Q: What does scalar-relativistic Hartree-Fock give for the Mg + In system (two neutral atoms in free space) (state: lowest found, energy reference: free atoms) (remark: not checked against measurements)?
A: The pair potential V(r) at r = 0.2 Å is 10565.0 eV, the pair potential V(r) at r = 0.25 Å is 6498.3 eV, the pair potential V(r) at r = 0.3 Å is 4298.3 eV, the pair potential V(r) at r = 0.35 Å is 3002.5 eV, the pair potential V(r) at r = 0.4 Å is 2140.3 eV and the pair potential V(r) at r = 0.45 Å is 1540.2 eV.

Task: estimate the HSE06 result for Mg-doped wurtzite GaN with 12.5% cation substitution and compensating N vacancies on 4.17% of N sites (0 GPa, Ga42Mg6N46 quasirandom supercell, single configuration, one polar domain) (remark: not checked against measurements).
Answer: elastic tensor component C11 305 GPa, elastic tensor component C12 119 GPa, elastic tensor component C13 93 GPa, elastic tensor component C33 321 GPa and elastic tensor component C44 83 GPa

Task: estimate the ωB97M-V without VV10//ωB97X-D3(BJ) result for gaseous CoCp(CO) (name: carbonyl(cyclopentadienyl)cobalt).
Answer: μ 0.94 D

Task: estimate the RPBE on rescaled rev-vdW-DF2 geometries result for Sn substituting for one W atom in the first layer of the W(100) surface (remark: the same calculation in rev-vdW-DF2 missed its lab check on pure metals).
Answer: substitution energy referenced to solid α-Sn and solid W -1.74 eV and solute segregation energy (zero at the corresponding site 4.6 Å deep, negative where this site is more stable) -4.01 eV

Task: estimate the r2SCAN+rVV10 result for tetrakis(dimethylamido)hafnium adsorbed on amorphous MoO3 with 4.1 OH per nm² (a model of molybdenum's native oxide) (1.46 nm² cell) (remark: not checked against measurements; an electron probably moves on adsorption; one patch of a glass that a learned potential made).
Answer: energy change on adsorption of the intact molecule (negative if bound) -2.20 eV

Task: estimate the PBEsol + Boltzmann transport with a constant relaxation time result for RhSn2 [I4/mcm] (r2SCAN structure) (remark: the same calculation in r2SCAN missed its lab check on Hall coefficients for a constant mean free path).
Answer: ordinary RH at 295 K (H ∥ a, low-field limit, negative if electron-like) 3.20 ×10⁻¹⁰ m³/C, ordinary weak-field Hall coefficient at 295 K with the field along the c axis (negative for electron-like carriers) -1.66 ×10⁻¹⁰ m³/C and orientationally averaged weak-field ordinary Hall coefficient at 295 K 1.58 ×10⁻¹⁰ m³/C

Task: estimate the r2SCAN result for an O atom (bonded to 1 In and 2 Ga at 1.86 to 2.24 Å) in amorphous InGaZnO4 with a low mass density of 5.24 g cm⁻³ (defect-free, melt-quenched sample 2) (remark: such values missed their lab check; a learned potential made the glass).
Answer: ¹⁷O quadrupolar coupling constant C_Q 4.02 MHz and electric-field-gradient (EFG) asymmetry η 0.55

Task: estimate the scalar-relativistic LDA result for an isolated pair of neutral Zn and La atoms (lowest electronic state found, relative to the separate atoms) (remark: not checked against measurements).
Answer: pair potential V(r) at r = 0.3 Å 9963.0 eV, pair potential V(r) at r = 0.35 Å 6715.9 eV, pair potential V(r) at r = 0.4 Å 4670.9 eV, pair potential V(r) at r = 0.45 Å 3266.2 eV, pair potential V(r) at r = 0.5 Å 2345.0 eV and pair potential V(r) at r = 0.6 Å 1302.2 eV

Q: What does HSE06-D3(BJ)//r2SCAN+rVV10 give for the reaction Al* + 3 F* + 3 CH3OH(g) → Al vacancy + Al(OCH3)3(g) + 3 HF(g) at a top Al atom (originally bonded to 3 O and 3 F) on fluorinated α-Al2O3(0001), with 15.3 F per nm² (1.37 nm² cell) (remark: r2SCAN+rVV10 missed its lab check on which materials etch)?
A: The energy change of the overall reaction per etched atom is 6.07 eV.

Task: estimate the r2SCAN result for V_O defect in the interface region of a-SiO2 on a-InGaZnO4 (2-coordinated site (all Si) in amorphous SiO2, 3.0 Å away from interface 2) (remark: one site in one model; one charge is only metastable; not converged with the cell's size; the same calculation in HSE06 missed its lab check).
Answer: (+2/+1) charge transition level above the a-InGaZnO4 VBM 4.67 eV and (+2/0) charge transition level above the a-InGaZnO4 VBM 3.17 eV

Q: What does PBEsol at r2SCAN's lattice give for a N–vacancy defect pair (N_As–V_As) in GaAs (charge -1, C1 symmetry, local vibrational mode: the 2nd highest of 3)?
A: The ω_harm (64-site cell, 1 k-point) is 434 cm^-1.

Task: estimate the LAK on r2SCAN geometries result for an O atom (bonded to 1 In, 1 Ga and 2 Zn; 2.81 Å from the defect) at an O vacancy (charge +2; the missing O was bonded to 1 In and 3 Zn; nearest metals Zn at 2.2 Å, In at 2.4 Å, Zn at 2.8 Å, Ga at 3.0 Å and Zn at 3.0 Å) in amorphous phase of In-Ga-Zn-O with 1:3:6 cation stoichiometry (remark: such values missed their lab check; a learned potential made the glass).
Answer: ¹⁷O quadrupolar coupling constant C_Q -2.79 MHz

Q: What does harmonic transition-state theory on RPBE//rev-vdW-DF2 give for loss of one Cl atom from adsorbed SiCl2F to the surface, forming SiClF* and Cl*, on Si-terminated Mo3Si(110)?
A: The log10(kf/s⁻¹) at 200 °C is 7.8, the log10(kf/s⁻¹) at 300 °C is 8.7, the log10(kf/s⁻¹) at 400 °C is 9.3 and the lg(k_rev/s⁻¹) at 300 °C, site-normalised, unit coverages is 11.1.

Q: What does harmonic transition-state theory on RPBE//rev-vdW-DF2 give for the elementary step TiCl4* + AlCl3* → AlCl4* + TiCl3* on Al-terminated Al3Ti(110) (remark: the program warned about an electronic state; close to its periodic image, so may depend on the cell's size; only an estimate, as no saddle converged)?
A: The log10 k_fwd (s⁻¹ per site, unit coverages) at 200 °C is -0.9, the log10 k_fwd (s⁻¹ per site, unit coverages) at 300 °C is 1.6, the log10 k_fwd (s⁻¹ per site, unit coverages) at 400 °C is 3.3 and the lg(k_rev/s⁻¹) at 300 °C, site-normalised, unit coverages is 7.4.

Q: What does ωB97M-V//ωB97X-D3(BJ) give for the gas-phase dissociation TiCl(NMe2)2⁺ → TiCl(NMe2)⁺ + NMe2 (remark: not checked against measurements)?
A: The ΔE_diss(0 K) is 3.49 eV.

Task: estimate the rev-vdW-DF2//r2SCAN+rVV10 result for the reaction aniline → NHPh* + H* (by N-H scission) on Cu native-oxide surrogate, Cu2O(100) with 5.6 bridging OH per square nanometer (1.43 nm² supercell) (remark: not checked against measurements).
Answer: reaction energy from the separated reactants to the adsorbed products -0.72 eV